DFT results

formula  symmetry  system  theory  remark  result
SnZnSc2O6  R3  +2% uniaxial deformation along [0001]  rigid-ion Morse (force field)  -  strain energy E_s 3.042 meV atom⁻¹; applied uniaxial stress (σ > 0 for tension) 4.258 GPa
2H-SiC  P63mc  +3% shear strain between [1-100] and [0001]  GFN1-xTB (tight binding)  -  strain energy E_s 3.410 meV atom⁻¹; τ 3.213 GPa
SnPbZnMgS4  P2/m  +1.2% uniaxial deformation along [010]  r2SCAN  -  strain energy E_s 0.612 meV atom⁻¹; applied uniaxial stress (σ > 0 for tension) 0.764 GPa
ScInN2  P3m1  -4.5% uniaxial strain along [1-100]  PBEsol  -  strain energy E_s 12.60 meV atom⁻¹; applied uniaxial stress (σ > 0 for tension) -5.709 GPa
IrSbP  P21/c  ε_biax = -1.5% in the (001) plane  r2SCAN  -  strain energy E_s 10.32 meV atom⁻¹; average of the two in-plane principal stresses (tension taken as positive) -6.076 GPa
Zn3Al  R-3m  ε_biax = +1.5% in the (0001) plane  HSE06  doubtful: differences from other cells or methods may come from unequal k-meshes, smearings or other settings  strain energy E_s 3.187 meV atom⁻¹; average of the two in-plane principal stresses (tension taken as positive) 2.175 GPa
GaV4Ge  P4/mmm  +2% (001) biaxial strain, out-of-plane dimension fixed  SevenNet-l3i5 (machine-learned potential)  -  strain energy E_s 11.02 meV atom⁻¹; average of the two in-plane principal stresses (tension taken as positive) 6.052 GPa
Cd2HgZn3S6  P3m1  +1% biaxial strain in the (10-10) plane  PET-MAD-S 1.6+D3(BJ) (machine-learned potential)  -  strain energy E_s 1.394 meV atom⁻¹; average of the two in-plane principal stresses (tension taken as positive) 1.005 GPa
Al2AsSb  R3m  -0.5% uniaxial deformation along [11-20]  r2SCAN  -  strain energy E_s 0.204 meV atom⁻¹; applied uniaxial stress (σ > 0 for tension) -0.492 GPa
monoclinic aluminum niobate  C2/m  +1.5% uniaxial deformation along [010]  r2SCAN  -  strain energy E_s 2.283 meV atom⁻¹; applied uniaxial stress (σ > 0 for tension) 4.136 GPa
Hg2AgBSe4  I-4  ε_biax = -0.8% in the (001) plane  PBEsol  -  strain energy E_s 0.549 meV atom⁻¹; average of the two in-plane principal stresses (tension taken as positive) -0.473 GPa
CuHg2BS4  I-4  +1.5% uniaxial strain along [100]  r2SCAN  -  strain energy E_s 0.789 meV atom⁻¹; applied uniaxial stress (σ > 0 for tension) 0.888 GPa
Ga4P2AsSb  P3m1  +2% uniaxial deformation along [1-100]  PBEsol  -  strain energy E_s 2.517 meV atom⁻¹; applied uniaxial stress (σ > 0 for tension) 1.988 GPa
Sb3Se2  R-3m  ε_biax = -2.4% in the (0001) plane  PBEsol  doubtful  strain energy E_s 5.976 meV atom⁻¹
magnesium orthovanadate  Cmce  +3.6% uniaxial deformation along [001]  PBEsol  -  strain energy E_s 6.670 meV atom⁻¹; applied uniaxial stress (σ > 0 for tension) 5.280 GPa
ZnHg2Cd2S5  I-4m2  -1.5% (001) biaxial strain, out-of-plane dimension fixed  PBEsol  -  strain energy E_s 4.630 meV atom⁻¹; average of the two in-plane principal stresses (tension taken as positive) -2.151 GPa